{"compound": "α-alumina", "system": "vacancy–carbon defect pair (V_Al–C_Al), q = -1, S = 1/2, approximately C1 symmetry", "method": "PBEsol on HSE06 geometries", "N↑ − N↓ summed over all Al atoms [electrons]": -0.01, "N↑ − N↓ summed over all C atoms [electrons]": 0.00, "N↑ − N↓ summed over all O atoms [electrons]": 1.01}